DFT results

| Compound | System | Method | Remark | Quadrupole coupling eQVzz/h of ⁷⁵As [MHz] | Net spin on the atom (in its Voronoi cell) [electrons] |
|---|---|---|---|---|---|
| ZB GaAs | gallium-on-arsenic antisite adjacent to gallium-site boron, charge +1, spin 1/2, about Cs symmetry, nucleus: As with 1 B at 2.14 Å and 3 Ga at 2.47 to 2.49 Å, 3.47 Å from the atom with the most spin, mean of 2 alike | PBEsol on HSE06 geometries | probably depends on the cell's size | 19.0 | 0.010 |